DFT (PBEsol) predicts that AlB2N3 [Imm2] (at a pressure of 2 GPa) (remark: without LO-TO splitting) has a top optical phonon of 951 cm⁻¹.
DFT (r2SCAN) gives Cu3Au-type Pt3Sn (biaxially strained by +1% in the (001) plane) a density of 17.79 g/cm³, a mean distance to the nearest neighbour of 2.843 Å, a shortest distance from Pt to its first shell of neighbours of 2.843 Å, a longest distance from Pt to its first shell of neighbours of 2.875 Å and a strain normal to the (001) plane of -1.253 %.
DFT (r2SCAN) gives Zn2SSe [P3m1] (-0.5% biaxial strain in the (0001) plane) a mean lattice thermal conductivity at 300 K of 17.82 W/(m K), a lattice thermal conductivity across the c axis at 300 K of 18.22 W/(m K), a lattice thermal conductivity along the c axis at 300 K of 17.01 W/(m K) and a mean lattice thermal conductivity at 300 K with a single isotope of each element of 18.75 W/(m K).
PET-OMat-S (machine-learned potential) gives Li2GeSSe2 [Cmc2_1] a shear modulus (Hill average) of 13.25 GPa, a Young's modulus (Hill average) of 34.60 GPa, a Poisson's ratio (Hill average) of 0.305, a longitudinal speed of sound in a polycrystal of 3.788 km/s, a transverse speed of sound in a polycrystal of 2.006 km/s and an elastic Debye temperature of 233.9 K.
DFT (r2SCAN) gives CaZrBi2 [R-3m] (+2.4% uniaxial strain parallel to [1-100]) (remark: without LO-TO splitting) a top optical phonon of 180 cm⁻¹.
optB88-vdW predicts that Al2B3P4Sb [R3m] has a hole mass (harmonic mean over directions) of 0.346 m_e.
hybrid DFT (HSE06) gives GaAl6P7 [R3m] (on the lattice of GaAl6As7) a calculated band gap of 2.4 eV.
DFT (PBEsol) predicts that SnPbGe2 [Pmc2_1] (biaxially strained by -1.6% in the (001) plane) has a volume of 29 Å³ per atom.